{"formula": "HfZr2Si3N8", "sg": "P1", "xc": "DFT-PBEsol", "volume [Å³ per atom]": 11.6}
{"formula": "α-Sr3P2O8", "case": "neutral phosphorus-site vacancy, calculated in a cell of 52 atoms", "xc": "DFT-PBEsol", "net spin moment of the cell [μB]": 1, "largest spin moment on one atom [μB]": 0.215}